First-principles data

Formula; System; Theory; Remark; Fermi contact term of the ⁶⁹Ga nucleus [MHz]; Principal hyperfine parameter A_ii(⁶⁹Ga), smallest by absolute value [MHz]; Intermediate-magnitude ⁶⁹Ga A-tensor principal component [MHz]; Principal value of A(⁶⁹Ga) with the largest magnitude [MHz]
a-InGaZnO (In:Ga:Zn = 1:4:1); "Ga atom (neighbours O at 1.81, 1.86 and 1.87 Å; H at 1.62 Å; nearest metal Ga at 2.95 Å; 1.62 Å from the defect) at an O vacancy holding two H (charge +1; as two H on metals; the missing O was bonded to 3 Ga and 1 Zn; nearest metals Ga at 1.8 Å, Ga at 2.0 Å, Ga at 2.4 Å, Zn at 2.5 Å and Ga at 3.5 Å)"; LAK on r2SCAN geometries; "a learned potential made the glass; the structure isn't a minimum in HSE06; the isotropic part lacks core polarization; this form is never the stable one in HSE06"; 22.7; 20.4; 21.0; 26.7